Simulation summary

Task: estimate the SevenNet-0 (machine-learned potential) result for ScTiP2 [P4/mmm].
Answer: shear modulus (Hill average) 48.82 GPa, Young's modulus (Hill average) 128.6 GPa, elastic constant C11 190.7 GPa, elastic constant C12 134.1 GPa, elastic constant C13 46.94 GPa and elastic constant C33 225.0 GPa